Calculations on the Ga–C complex (Ga$_{Ge}$–C$_{Ge}$) in diamond-cubic germanium (space group Fd$\bar{3}$m) (at the measured lattice, charge -1, C3v symmetry, local vibrational mode: the 2nd highest of 2) with r2SCAN yield a proportion of the vibrational mode's kinetic energy localised on the carbon of the defect of 0.94, a kinetic energy fraction of the mode localized on a Ga neighbor at 2.12 Å from the defect C of 0.03 and an angular deviation from ⟨111⟩ of the motion of the carbon atom in the defect of 1 deg. With ωB97X-D3(BJ), we obtain for gaseous Co(acac)I (acac: acetylacetonate) a total dipole moment of 6.37 D. Calculations on the reaction Nb-O + CH3OH → Nb-OCH3 + H-O of one molecule with one Nb-O bond in glassy Nb$_2$O$_5$ (at a typical 2.15 Å bond making Nb–O–Nb angles of 118° and 131°, target Nb bonded to 6 O, leaving O to 3 Nb) with PBE0-D3(BJ) on r2SCAN+rVV10 geometries (remark: a learned potential made the glass; the attacked bond doesn't fully break) yield a calculated gamma-point energy gap of the simulation cell at the TS geometry of 4.54 eV and a calculated Γ-point band gap of the product supercell of 4.77 eV. With ωB97M-V//ωB97X-D3(BJ), we obtain for the gas-phase protolysis Ti(CH3)Cl3 + N2H4 → Ti(NH2NH)(CH3)Cl2 + HCl an Eckart transmission coefficient for the highest-energy transition state at 100 °C of 1, an Eckart transmission coefficient for the highest-energy transition state at 200 °C of 1, an Eckart transmission coefficient for the highest-energy transition state at 300 °C of 1 and an Eckart transmission coefficient for the highest-energy transition state at 400 °C of 1. Calculations on the etch step (*Si)SiF3 + Br2(g) → *SiBr + SiBrF3(g) (Br2 breaking the last Si-Si back bond; once the site has reacted with 2 F2) on F-Si(100) surface (2×1, 1 F on each dimer atom) (simulation cell of 1.18 nm²) with HSE06-D3(BJ)//r2SCAN+rVV10 (remark: its k-points omit Γ, so the gap may be too wide; may include the relief of strain in an etched pit) yield a calculated post-step slab gap (thin slab, incl. surface states, free of gaseous products) of 2.03 eV, a highest occupied energy level of the slab relative to vacuum after the reaction step and removal of any gaseous product of -7.16 eV and a lowest unoccupied energy level of the slab relative to vacuum after the reaction step and removal of any gaseous product of -5.13 eV. With HISS + one-dimensional multiphonon theory with HSE06 coupling, we obtain for the N–Li complex (N$_{O}$–Li$_{Zn}$) in IGZO (space group P2/m) (cation-ordered structure, O site coordinated by 2 Ga + 2 Zn, average distance 2.03 Å, total magnetic moment 2 μB for q = +2 and 1 μB for q = +1, metastable configuration for q = +2) (remark: one charge is never the lowest (negative U); depends on where the coupling is taken; such values missed their lab check badly, and real capture can be far faster) an electron capture cross-section σ$_n$ at 300 K via direct multiphonon emission, defect charge q = +2 before capture of 1.2e-15 cm². With r2SCAN, we obtain for the N–Ge complex (N$_{C}$–Ge$_{C}$) in diamond (carbon) (minimum-energy configuration at every charge state) a minimum principal component of the elastic dipole tensor, charge state +1, Fermi level at the valence band maximum (positive for expansion) of 27.8 eV, a second-largest principal value of the elastic dipole tensor P$_{ij}$ at q = +1 with the Fermi level at the valence band edge (positive sign for expansion) of 31.1 eV and a largest eigenvalue of the defect force-dipole tensor at charge +1, with the Fermi level at the valence band edge (positive when the defect expands the lattice) of 31.1 eV. With RPBE//r2SCAN+rVV10, we obtain for the etch step (*O)3Si(NH2) + HF(g) → (*O)3SiF + NH3(g) (HF replacing NH2, with a neighbouring group of the surface as the proton's relay) on (101) α-cristobalite SiO$_2$ bearing 4.9 NH$_2$ groups per nm² (simulation cell of 1.63 nm²) (remark: not checked against measurements; the surface is metastable, as it has a lower form) an adsorption energy E$_{ads}$ before reaction (negative = exothermic) of -0.43 eV, a relative energy of the separated products (separated reactants = 0) of -0.91 eV, a reaction energy before product desorption (relative to isolated reactants) of -0.90 eV and a desorption energy of the gas-phase product of -0.01 eV.